rubidium manganese uranium sulfide (Rb2MnU2S6) (space group C2/m, monoclinic) was studied in r2SCAN+rVV10, where its magnitude of the Mn quadrupole coupling constant equals 12.7 MHz and its frequency of the uppermost Mn NQR line equals 3.40 MHz. Within r2SCAN+U, BaGd2Mn2O7 (space group P42/mnm) is found to have a mean ε2 over 800–2500 nm (interband only, no Drude term) of 5.3. Ag2HfP2O8 (space group P-3, trigonal) was studied in r2SCAN, where its ab-plane hole mass equals 8.9 m₀ and its effective hole mass along the crystallographic c axis equals 2.5 m₀. Within r2SCAN, the Ti-Cu-Ga compound Ti2Cu2Ga (space group P4/mbm, tetragonal) is found to have a net magnetization of 0.00 Bohr magnetons per atom.